GePt₅Sb (P4/mmm) by r²SCAN → stiffness matrix element C11 262 GPa, stiffness matrix element C12 203 GPa, stiffness matrix element C13 167 GPa, stiffness matrix element C33 244 GPa, stiffness matrix element C44 6.1 GPa, stiffness matrix element C66 93.2 GPa
Ca5Au6In (Immm) by r²SCAN → mean net atomic charge of Ca from Bader analysis 1.40 e, mean net atomic charge of Au from Bader analysis -1.22 e, mean net atomic charge of In from Bader analysis 0.32 e
BaGaPdZn₂ (Imm2) by r²SCAN → DOS(EF) 0.42 per eV per atom
Ra3Tc2O7 (I4/mmm) by r²SCAN → convex hull distance ΔE_hull 7 meV atom⁻¹, energy of cohesion 5.45 eV/atom, ρ_calc 8.90 g/cc, ΔEf with SOC -2.386 eV/atom
La3CoSn7 (Amm2) by r²SCAN → V/N 27 Å³/atom
BaPdAu2 (R-3m) by r²SCAN → worst-axis ρ0λ 41.5 ×10⁻¹⁶ Ω m²
CaCsPSe₄ (P2₁/m) by r2SCAN+rVV10 → Vzz(Cs) 6.17 ×10²¹ V/m², asymmetry parameter of the electric field gradient at Cs 0.57, Cs quadrupolar coupling constant CQ (absolute value) 0.512 MHz, highest nuclear quadrupole resonance frequency of cesium 0.106 MHz, Vzz(Ca) 1.49 ×10²¹ V/m², asymmetry parameter of the electric field gradient at Ca 0.93
Ba₅MgSr₄ (P4/mmm) by r²SCAN → E_f 0.0 eV/atom
Al₃Sc₄Ti (P4/mmm) by r²SCAN → shortest Sc–Al distance 2.94 Å, shortest Sc–Ti distance 2.97 Å
Ba5Te4I (Immm) by r2SCAN+rVV10 → Vzz(I) 1.63 ×10²¹ V/m², asymmetry parameter of the electric field gradient at I 0.65, I quadrupolar coupling constant CQ (absolute value) 27.2 MHz, highest nuclear quadrupole resonance frequency of iodine 7.62 MHz
Cu₄Zn₃ (R3̄) by r²SCAN → mean net atomic charge of Cu from Bader analysis -0.14 e, mean net atomic charge of Zn from Bader analysis 0.18 e
Sr2Pd(OH)8 (P21/c) by r²SCAN → shortest O–H distance 0.97 Å, shortest Pd–O distance 2.00 Å, shortest Sr–O distance 2.49 Å
Ba₄BrGaI₂ (P2/m) by r2SCAN+rVV10 → V/N 41 Å³/atom
Ba2Sb2Te (I4/mmm) by r2SCAN+rVV10 → small-sphere absorption in water over the 400–700 nm range 28 μm²/μm³, small-sphere absorption in water over the 700–1350 nm range 4.1 μm²/μm³
HfIrY (Pnma) by r²SCAN → E_f -0.9 eV/atom
Mn₂Se₄W (P1) by r²SCAN → E_f -0.5 eV/atom